formula  symmetry  system  functional  result
NbAlO4  P-4m2  -  SCAN  computed bandgap 2.60 eV
PtSnS2Se2  -  sheet  PBE  IP 5.93 eV
TiHf2WS5Se3  Pm  -  PBE+D3(BJ)  computed bandgap 0.00 eV
C11b Zr2Cu  -  -  LDA  min. optical phonon freq. at Γ (imag. as negative) 136.6 1/cm